evGW0@r2SCAN run on Mo2SSe3 (space group Pmm2) finished: calculated widest gap near the Fermi level = 1.229 eV, calculated gap between filled and empty levels = 1.229 eV